Calculated properties

Mg4HfAg [P4/mmm] was studied in DFT (PBEsol), where its calculated energy gap equals 0.00 eV.
tetragonal Rh5Cu [P4/mmm, #123] was studied in HISS, where its volume equals 13.2 Å³/atom.
Ba2PdSe [R-3m] was studied in DFT (PBEsol) (remark: doubtful), where its CBM effective mass equals 0.26 m₀.
Within HSEsol+SOC, hexagonal ScRhGa [P-6m2, #187] is found to have a calculated energy gap of 0.00 eV.